KAg2SbS4 in I-42m was studied in r2SCAN, where its ΔHf equals -0.49 eV atom⁻¹.

Within HSEsol, Ba₃GaN₃ in P2₁/c, #14 is found to have a ΔHf of -0.58 eV atom⁻¹.